First-principles data

(100) Heusler Au2InY surface, top layer half a layer of Au, then YIn
functional: DFT (r2SCAN)
Δz of surface Au (positive away from the slab center): -0.26 angstrom

(011) CeSe3Yb surface (space group Cmcm), top layer Se, then Se, Se and Ce2Yb2
functional: r2SCAN+rVV10
Δz of surface Se (positive away from the slab center): -0.22 angstrom

(10-11) CoNi3 surface (space group R-3m), top layer half a layer of Ni, then Ni and Co
functional: DFT (r2SCAN)
Δz of surface Ni (positive away from the slab center): -0.12 angstrom

ZnBeSe2 (space group Pmc21), (010) surface, ending in ZnSe over Be
functional: DFT (r2SCAN)
Δz of surface Se (positive away from the slab center): 0.17 angstrom
Δz of surface Zn (positive away from the slab center): -0.52 angstrom

(10-10) Ba3CrN3 surface (space group P63/m), top layer Ba, then N
functional: DFT (r2SCAN)
Δz of surface Ba (positive away from the slab center): -0.04 angstrom

(001) GaLaPt surface (space group Pnma), top layer La, then Pt
functional: DFT (r2SCAN)
Δz of surface La (positive away from the slab center): -0.08 angstrom

(110) C2Si2U3 surface (space group I4/mmm), top layer C2Si2U3, then C2Si2U3
functional: DFT (r2SCAN)
Δz of surface C (positive away from the slab center): -0.13 angstrom
Δz of surface Si (positive away from the slab center): 0.10 angstrom
Δz of surface U (positive away from the slab center): -0.10 angstrom

(103) GeS surface (space group Pmma), top layer S, then Ge
functional: r2SCAN+rVV10
Δz of surface S (positive away from the slab center): -0.05 angstrom

Y2CuFeO6 (space group P21/c), (11-3) surface, ending in O over 3 O
functional: r2SCAN+U
Δz of surface O (positive away from the slab center): -0.21 angstrom

ScFeSi (space group Pnma), (001) surface, ending in half a plane of Si over half a plane of Fe, half a plane of Fe, half a plane of Si and Sc
functional: DFT (r2SCAN)
Δz of surface Si (positive away from the slab center): -0.25 angstrom

(110) InLa3Te6 surface (space group Cmc21), top layer Te, then La, Te, Te, La, Te, In and LaTe
functional: r2SCAN+rVV10
Δz of surface Te (positive away from the slab center): 0.08 angstrom

itsiite (B2Ba2CaO14Si4), (101) slab, top layer SiO, then O
functional: DFT (r2SCAN)
Δz of surface O (positive away from the slab center): -0.18 angstrom
Δz of surface Si (positive away from the slab center): -0.56 angstrom

(111) Ba2CeO6Pt surface (space group Fm-3m), top layer half a layer of Pt, then BaO3
functional: DFT (r2SCAN)
Δz of surface Pt (positive away from the slab center): -0.51 angstrom

(201) B2CrTa2 surface (space group P4/mbm), top layer B, then Ta
functional: DFT (r2SCAN)
Δz of surface B (positive away from the slab center): -0.09 angstrom

(0001) CoP2W surface (space group P63/mmc), top layer half a layer of Co, then P
functional: DFT (r2SCAN)
Δz of surface Co (positive away from the slab center): -0.23 angstrom

(010) Ba2F5 surface (space group Ibam), top layer F, then Ba
functional: DFT (r2SCAN)
Δz of surface F (positive away from the slab center): -0.14 angstrom

(001) CuKSe3Zr surface (space group Cmcm), top layer half a layer of KCuSe, then Se
functional: DFT (r2SCAN)
Δz of surface K (positive away from the slab center): -0.42 angstrom
Δz of surface Se (positive away from the slab center): 0.19 angstrom
Δz of surface Cu (positive away from the slab center): -0.26 angstrom

(010) ordered ZnTe0.5Se0.5 surface (space group Cm), top layer Zn2TeSe, then Zn2TeSe
functional: r2SCAN+rVV10
Δz of surface Se (positive away from the slab center): 0.05 angstrom
Δz of surface Te (positive away from the slab center): 0.30 angstrom

(010) CeI4Sr surface (space group C2/c), top layer 2 I, then Sr
functional: DFT (r2SCAN)
Δz of surface I (positive away from the slab center): -0.03 angstrom

V7Ge (space group Pm-3), (111) surface, ending in half a plane of V over 3 V
functional: DFT (r2SCAN)
Δz of surface V (positive away from the slab center): -0.29 angstrom

Ca2Zr7O16 (space group R-3), (01-12) surface, ending in O over O and Zr
functional: DFT (r2SCAN)
Δz of surface O (positive away from the slab center): 0.10 angstrom

HgCdTe2 (space group Cm), (010) surface, ending in HgCdTe2 over HgCdTe2
functional: r2SCAN+rVV10
Δz of surface Hg (positive away from the slab center): -0.60 angstrom
Δz of surface Te (positive away from the slab center): 0.20 angstrom
Δz of surface Cd (positive away from the slab center): -0.61 angstrom

PtIn6Ga2O8 (space group Fm-3m), (110) surface, ending in half a plane of In over 2 O
functional: DFT (r2SCAN)
Δz of surface In (positive away from the slab center): -0.26 angstrom

(100) Ba3O5Ti surface (space group I4/mcm), top layer Ba, then 2 O
functional: DFT (r2SCAN)
Δz of surface Ba (positive away from the slab center): -0.36 angstrom

nevskite (BiSe) (space group P-3m1), (0001) slab, top layer Se, then Bi, Se, Bi, Se and Bi
functional: r2SCAN+rVV10
Δz of surface Se (positive away from the slab center): 0.00 angstrom

(010) orthorhombic CMo2 surface, top layer CMo2, then CMo2
functional: DFT (r2SCAN)
Δz of surface Mo (positive away from the slab center): -0.24 angstrom
Δz of surface C (positive away from the slab center): 0.06 angstrom

(100) ordered Hf0.8Zr0.2N surface (space group I4/m), top layer HfN, then HfN and ZrN
functional: DFT (r2SCAN)
Δz of surface N (positive away from the slab center): 0.01 angstrom
Δz of surface Hf (positive away from the slab center): -0.13 angstrom

(001) B2LaOs2 surface (space group Fddd), top layer Os, then LaB2
functional: DFT (r2SCAN)
Δz of surface Os (positive away from the slab center): -0.26 angstrom

La3AuSiS7 (space group P63), (10-10) surface, ending in S over S and La
functional: DFT (r2SCAN)
Δz of surface S (positive away from the slab center): -0.06 angstrom

(010) CuIrO4 surface (space group Cmmm), top layer O, then CuIrO2
functional: DFT (r2SCAN)
Δz of surface O (positive away from the slab center): 0.06 angstrom

(100) kyanite-type Al2GeO5 surface, top layer O (out of AlO2), then AlO (out of AlO2) and O
functional: DFT (r2SCAN)
Δz of surface O (positive away from the slab center): -0.01 angstrom

(100) ordered Cd0.25Zn0.75Te surface (space group P-43m), top layer half a layer of Zn, then 2 Te
functional: r2SCAN+rVV10
Δz of surface Zn (positive away from the slab center): -1.39 angstrom